| Formula | Space group | Functional | Elastic constant (C44) [GPa] | Elastic constant (C55) [GPa] | Elastic constant (C66) [GPa] |
|---|---|---|---|---|---|
| orthorhombic Tm₃Pt₂Ga₉ | Immm | r²SCAN | 74.7 | 82.7 | 35.6 |